compound & space group & case & method & remark & result \\
\hline
Si-terminated TaSi$_2$(10$\bar{1}$2) surface with one Si atom at 1.9 Å depth replaced by F & - & F displaced from the lattice site after relaxation & rev-vdW-DF2 & this method missed its lab check on pure metals & substitutional formation energy E$_f$ (μ_F from gaseous HF minus 1/2 H$_2$, μ_Si from bulk solid Si) 1.56 eV; segregation energy E$_{seg}$ with respect to the same type of site at a depth of 4.2 Å (negative if this site is favoured) -1.39 eV \\
a-InGaZnO$_4$ model prepared by cooling at 270 K/ps & - & O atom (bonded to 1 Ga and 3 Zn at 1.89 to 2.04 Å), melt-quench model no. 4, without defects & r²SCAN with semicore states & such values missed their lab check; a learned potential made the glass & ¹⁷O quadrupolar coupling constant C_Q -2.08 MHz \\
polar orthorhombic (Pca21) Hf$_{0.5}$Zr$_{0.5}$O$_2$ with Gd on 3.12% of the cation sites and Ta on 3.12% of the cation sites & - & 0 GPa, one Hf$_{15}$Zr$_{15}$GdTaO$_{64}$ quasirandom supercell, spatially uniform +P to −P switching, tetragonal pathway & GGA-PBEsol & not checked against measurements & switching barrier E$_b$ 54.0 meV per formula unit; end-point energy difference of the switching path (final minus initial) at fixed dopant arrangement -1.4 meV per formula unit; ½ΔP on switching, c-axis component 54.0 μC/cm2 \\
gas-phase dissociative ionization e⁻ + Fe(C4H6) → Fe⁺ + 1,3-C4H6 + 2 e⁻ & - & ligand: butadiene & B2GP-PLYP-D3(BJ)//ωB97X-D3(BJ) & not checked against measurements; a ground state's spin is unsure & reaction threshold energy from thermochemistry at 0 K 8.43 eV \\
AbA/BcB/AbA/CaC/AbA-stacked 5-layer WSe$_2$ & - & bottom-up stacking notation, uppercase anions & DFT-LDA & not checked against measurements & average electrostatic potential at the atoms of layer 2 relative to those of layer 1 (layers numbered from the bottom) -49.5 mV; average electrostatic potential at the atoms of layer 3 relative to those of layer 2 (layers numbered from the bottom) 62.7 mV; average electrostatic potential at the atoms of layer 4 relative to those of layer 3 (layers numbered from the bottom) 63.8 mV; average electrostatic potential at the atoms of layer 5 relative to those of layer 4 (layers numbered from the bottom) -76.1 mV \\
acetylacetone (enol) adsorbed on hydroxylated anatase TiO2(001), with 4.7 terminal OH per nm² & - & undissociated, 0.78 molecules/nm² & r²SCAN+rVV10 & the real surface's reconstruction is left out & slab deformation energy 0.51 eV; adsorbate strain energy (distortion/interaction analysis) 0.06 eV; interaction energy of the deformed adsorbate and surface -1.62 eV; nonlocal vdW term of the adsorption energy -0.44 eV \\
zinc-blende GeSi & F$\bar{4}$3m & silicon-site iridium (IrSi), using elemental reference phases for the atomic chemical potentials & HSE & a hybrid suits this metal reservoir poorly; not checked against measurements & formation energy for E$_F$ in the middle of the band gap 1.18 eV; defect charge state q (E$_F$ at midgap) 0.00 e; defect formation energy of the +1 charge state for E$_F$ at the valence band edge 0.76 eV; defect formation energy of the 0 charge state for E$_F$ at the valence band edge 1.18 eV; defect formation energy of the -1 charge state for E$_F$ at the valence band edge 1.99 eV \\
an isolated pair of neutral B and V atoms & - & lowest electronic state found, relative to the separate atoms & scalar-relativistic LDA & not checked against measurements & V(r = 0.8 Å) 50.78 eV; V(r = 0.9 Å) 28.08 eV; V(r = 1 Å) 15.11 eV; V(r = 1.1 Å) 7.704 eV; V(r = 1.2 Å) 3.341 eV; V(r = 1.3 Å) 0.537 eV \\